DFT results

Crystal	Space group	Case	Method	Lowest photon energy hν with α ≥ 10 μm⁻¹ [eV]	Optical reflectance for 589 nm light [%]	n at 589 nm	k (589 nm)	n at 193 nm	k (193 nm)
trigonal SrBi2O6	P-31m, no. 162	under uniaxial strain of +2% in the [11-20] direction	HSE06 hybrid DFT	3.414	12.65	2.104	0.000	1.990	0.599